## CaF2 (space group Fm-3m), Na on Ca's site, charge -1, atom: Ca with 8 F at 2.30 to 2.38 Å, 3.8 Å from the defect
r2SCAN ΔSCF results
remark: such values missed their lab check, which had only other elements
ΔEB(Ca 2p) relative to the perfect crystal: -0.55 eV
initial-state component of the calcium 2p XPS chemical shift, referenced to the defect-free host: -0.54 eV
screening contribution to the Ca 2p binding-energy shift with respect to the pristine crystal: -0.01 eV